DFT results

| crystal | symmetry | case | method | lattice parameter along the a axis [Å] | unit-cell edge length b [Å] | unit cell dimension c [Å] | theoretical density [g cm⁻³] | average nearest-neighbour interatomic distance [Å] | minimum first-shell coordination distance d_min of Zn [Å] |
|---|---|---|---|---|---|---|---|---|---|
| MgCdZn2Se4 | Pm, monoclinic | -0.8% equibiaxial strain in (001) | PBE | 6.823 | 4.143 | 7.276 | 4.710 | 2.516 | 2.469 |